Calculated properties

biaxially strained (−3.0%) clean Ge(001)-(2×1), neutral Pb atom on Ge's site, surface supercell of 1.20 nm² by r2SCAN+rVV10 (remark: includes a rearrangement of the surface) → mean length of the Pb atom's bonds to the host (in the second atomic layer) 2.75 Å, mean length of the Pb atom's bonds to the host (in the third atomic layer (under a dimer row)) 2.85 Å, mean length of the Pb atom's bonds to the host (in the fourth atomic layer (under a dimer row)) 2.63 Å